Computed values

| Compound | Symmetry | System | Method | Remark | Result |
|---|---|---|---|---|---|
| orthorhombic Mo2N | Pmmn, No. 59 | (100) face, 4.3 Å thick film | PBEsol | - | density of electronic states g(E) within roughly 0.2 eV on either side of the Fermi level 0.578 states/eV per atom |
| monoclinic Ni5Pd2Pt2 | C2/m, No. 12 | (001) face, 11.0 Å thick film | optPBE-vdW | - | density of electronic states g(E) within roughly 0.2 eV on either side of the Fermi level 1.542 states/eV per atom; spin polarization near the Fermi level -66.61 %; largest atomic spin magnetic moment 0.777 μ_B |
| Ti2TaGe2 | P4/mbm | (100) surface, 13.5 Å film | r2SCAN+D3(BJ)-ATM | - | density of electronic states g(E) within roughly 0.2 eV on either side of the Fermi level 0.702 states/eV per atom |
| tetragonal InPtRhSc | I-4m2, No. 119 | (100) face, 12.8 Å thick film | mBEEF | - | density of electronic states g(E) within roughly 0.2 eV on either side of the Fermi level 0.424 states/eV per atom |
| TiTaAl | P63/mmc | (10-10) surface, 7.9 Å film | LDA | - | density of electronic states g(E) within roughly 0.2 eV on either side of the Fermi level 0.978 states/eV per atom |
| rhombohedral Ni4MgP2 | R-3m, No. 166 | (11-20) face, 5.6 Å thick film | LDA | - | density of electronic states g(E) within roughly 0.2 eV on either side of the Fermi level 0.606 states/eV per atom |
| orthorhombic ReMoS2Te2 | Imm2, No. 44 | (110) face, 5.0 Å thick film | vdW-DF-cx | - | density of electronic states g(E) within roughly 0.2 eV on either side of the Fermi level 0.348 states/eV per atom |
| tetragonal Cu3Ge | I4/mmm, No. 139 | (100) face, 14.7 Å thick film | LDA | doubtful | density of electronic states g(E) within roughly 0.2 eV on either side of the Fermi level 0.374 states/eV per atom |
| tetragonal AgAuMn | I4mm, No. 107 | (110) face, 4.7 Å thick film | r2SCAN+rVV10 | - | density of electronic states g(E) within roughly 0.2 eV on either side of the Fermi level 0.490 states/eV per atom; spin polarization near the Fermi level -32.21 %; largest atomic spin magnetic moment 4.399 μ_B |
| tetragonal TaZr2Ge2 | P4/mbm, No. 127 | (100) face, 6.9 Å thick film | r2SCAN | - | density of electronic states g(E) within roughly 0.2 eV on either side of the Fermi level 0.911 states/eV per atom |
| BaSr2Cu | R-3m | (11-20) surface, 8.7 Å film | HSE06 | - | density of electronic states g(E) within roughly 0.2 eV on either side of the Fermi level 1.118 states/eV per atom |
| rhombohedral GaRhSr2 | R3m, No. 160 | - | vdW-DF-cx | - | density of electronic states g(E) within roughly 0.2 eV on either side of the Fermi level 0.667 states/eV per atom |
| tetragonal Mo5NbTa2 | I4/mmm, No. 139 | (100) face, 4.5 Å thick film | HSE06 | - | density of electronic states g(E) within roughly 0.2 eV on either side of the Fermi level 0.914 states/eV per atom |
| RhHfSi | - | (100)-cut slab, thickness ≈ 13 Å | MS-PBEl | - | density of electronic states g(E) within roughly 0.2 eV on either side of the Fermi level 0.619 states/eV per atom |
| monoclinic Sn2Au3Sr | C2/m, No. 12 | (001) face, 13.2 Å thick film | HISS | - | density of electronic states g(E) within roughly 0.2 eV on either side of the Fermi level 0.237 states/eV per atom |
| trigonal Ga3NiCo2 | P-3m1, No. 164 | (10-10) face, 3.5 Å thick film | PBEsol | - | density of electronic states g(E) within roughly 0.2 eV on either side of the Fermi level 0.885 states/eV per atom; spin polarization near the Fermi level -37.33 %; largest atomic spin magnetic moment 1.500 μ_B |
| Ti3In | I4/mmm | (100) surface, 6.0 Å film | PBEsol | - | density of electronic states g(E) within roughly 0.2 eV on either side of the Fermi level 1.650 states/eV per atom |
| hexagonal CuMgSb | P63mc, No. 186 | (10-10) face, 3.7 Å thick film | MS0 | - | density of electronic states g(E) within roughly 0.2 eV on either side of the Fermi level 0.236 states/eV per atom |
| trigonal Pd2IrTe6 | P-31m, No. 162 | (10-10) face, 18.5 Å thick film | vdW-DF2 | - | density of electronic states g(E) within roughly 0.2 eV on either side of the Fermi level 0.509 states/eV per atom |
| InGa3 | - | (100) film, about 8 Å thick ({110} on the underlying tetragonal axes), with Sn for the outermost Ga | HSE06 | - | density of electronic states g(E) within roughly 0.2 eV on either side of the Fermi level 0.403 states/eV per atom |
| rhombohedral InPt2Ba | R-3m, No. 166 | (11-20) face, 6.9 Å thick film | AM05 | - | density of electronic states g(E) within roughly 0.2 eV on either side of the Fermi level 0.363 states/eV per atom |
| TiTaNb2C3 | R3m | (11-20) surface, 6.2 Å film | r2SCAN+SOC | - | density of electronic states g(E) within roughly 0.2 eV on either side of the Fermi level 0.627 states/eV per atom |
| Fe2Pd8Ag | C2/m | (100) surface, 19.8 Å film | PBEsol | - | density of electronic states g(E) within roughly 0.2 eV on either side of the Fermi level 0.773 states/eV per atom; spin polarization near the Fermi level -45.80 % |
| YHfNi2Al4 | Amm2 | (010) surface, 6.1 Å film | r2SCAN+rVV10 | - | density of electronic states g(E) within roughly 0.2 eV on either side of the Fermi level 0.723 states/eV per atom |